Calculated properties

GGA-PBEsol predicts that NbNiCo4 (F-43m) has a lowest ω_opt(Γ) (< 0 if imaginary) of 80.34 cm-1.

GGA-PBEsol gives TaRh2Al (I4/mmm) an electron-phonon resistivity at 300 K of 35.4 micro-ohm cm.

r²SCAN predicts that Au8Mn3Cu (C2/m) has a cell volume per atom of 16.6 Å^3/atom.

PBEsol+D3(BJ) predicts that SrMg2P2O8 (R-3) has a cell volume per atom of 10.8 Å^3/atom.

GGA-PBEsol gives Pd3Au3Cu3InSn2 (P-1) a density of 12.69 g/cc, a ⟨dNN⟩ of 2.746 Å, an a-axis lattice constant of 5.527 Å, a unit-cell edge length b of 5.673 Å, a c-axis lattice parameter of 6.918 Å and a mean nearest-neighbour (NN) distance of indium for a coordination number of 12 of 2.825 Å.

DD-RSH-CAM gives CsLaS2 (R-3m) a calculated minimum direct band gap of 4.149 eV.

GGA-PBEsol gives ordered CsPbICl1.5Br0.5 (Amm2) (remark: without LO-TO splitting) a highest Γ-point phonon frequency of 218 cm-1.

GGA-PBEsol gives ordered Cd0.5Zn1.5GeO4 (R-3m) (remark: doubtful) a ⟨ε∞⟩ of 4.833 and a polarization-averaged long-wavelength refractive index of 2.198.